Calculated properties

Q: What does MACE-MPA-0 (machine-learned potential) give for manganese aluminum (MnAl) (#221)?
A: The mean atomic volume is 13 Å^3/atom.